Computed values

gamma-GeTe (Pnma) by LDA (VWN) → theoretical electronic band gap 0.45 eV [measured: GeTe (amorphous): optical gap 0.52 eV (298 K, photon energy where absorption coefficient is 100 cm-1)]
Cd2SSe (P-4m2) by PBEsol (remark: without LO-TO splitting) → highest Γ-point phonon frequency 251 cm^-1